With DFT-r2SCAN, we obtain for a Pt2AgGa2(101) slab in P4/mbm, no. 127 (10.5 Å film) a work function of 4.55 eV.